Simulation summary

crystal	case	method	remark	binding energy of the Ir 4f7/2 photoemission line (zero at the Fermi level, calibrated using one measured line) [eV]	XPS chemical shift of Ir 4f7/2 from the substrate component [eV]	initial-state term of ΔEB(Ir 4f7/2) relative to the substrate line [eV]	final-state relaxation term in BE(Ir 4f7/2) − BE(substrate Ir 4f7/2) [eV]
bare Ir(111)	surface Ir atom (bonded to 9 Ir, and to C of the adsorbate; 0.2 Å above the adsorbate-free surface's top heavy atom) beside reacted COS (split into CO (on Ir) and S (on Ir)), coverage 0.98 per nm²	r2SCAN ΔSCF on r2SCAN+rVV10 geometries	its lab check passed, but had no case like this; other products may be lower	61.06	0.25	-0.09	0.34